DFT results

Calculations on monoclinic MgZrTa2O8 (P2, #3) with MACE-MPA-0 (machine-learned potential) yield an energy of formation of -3.2 eV/atom.

Calculations on tetragonal BaPbZr2O6 (I4mm, #107) with PBEsol (remark: doubtful) yield a hole mass (harmonic mean over directions) of 1.085 m_e.

Calculations on Sc2InN3 (P-3m1) (-1.2% biaxial strain in the (0001) plane) with PET-MAD-S 1.6 (machine-learned potential) yield a lowest optical phonon at the zone centre (negative if imaginary) of 137.6 cm⁻¹.

With PBE+D4, we obtain for rhombohedral CdSiN2 (R3m, #160) a volume of 12 Å³/atom.

Calculations on trigonal ordered Si0.5Ge0.5 (P3m1, #156) with GFN1-xTB (tight binding) yield a lowest optical phonon at the zone centre (negative if imaginary) of 55.42 cm⁻¹.

Calculations on rhombohedral PbVN2 (R-3m, #166) (at 12 GPa) with PET-OMat-S (machine-learned potential) yield a volume of 12 Å³/atom.

Calculations on NiCrO4 (Pnma) with PBEsol+U yield a mean electron mass of 4.59 m_e.

With PBEsol, we obtain for rhombohedral ordered In0.5Al0.5Bi (R3m, #160) (same cell size and shape as InAlSb2) a shear modulus (Hill average) of 17.16 GPa, a Young's modulus (Hill average) of 46.83 GPa, an elastic constant C11 of 83.90 GPa, an elastic constant C12 of 47.57 GPa, an elastic constant C13 of 41.69 GPa and an elastic constant C33 of 89.83 GPa.

Calculations on ThHg2 (P63/mmc) (-3.6% biaxial strain in the (10-10) plane) with WC yield a density of states within about 0.2 eV of the Fermi level of 0.606 states/eV per atom.

With PBEsol, we obtain for cubic calcium zirconium trioxide (Pm-3m, #221) (at 1.5 GPa) (remark: without LO-TO splitting) a top optical phonon of 622 cm-1.

With PET-OMAD-S (machine-learned potential), we obtain for tetragonal Ba3TiO5 (I4/mcm, #140) (at 8 GPa) a volume of 16 Å³/atom.

Calculations on stannite Cu2CdGeSe4 (I-42m) (-3.6% biaxial strain in the (001) plane, other dimensions held) with PBEsol yield an energy relative to the unstrained cell of 30.07 meV/atom.